Calculated properties

Calculations on a Li-on-Zn substitution in strontium zinc bismuth phosphide (Sr2ZnBiP) [P2_1/m] with DD-RSH-CAM yield a (0/−1) acceptor level above the valence band of 0.00 eV and a (0/−1) acceptor level below the conduction band of 0.92 eV.